Simulation summary

| Formula | Case | Functional | Remark | +1/0 CTL referenced to the VBM of amorphous La2O3 [eV] | 0/-1 CTL referenced to the VBM of amorphous La2O3 [eV] |
|---|---|---|---|---|---|
| V_O with added N near the a-La2O3/a-SiO2 interface | 0.5 Å into the amorphous La2O3 from interface 1 | HISS | one site in one model; a metastable level in HSE06; the same calculation in HSE06 missed its lab check | 2.69 | 2.26 |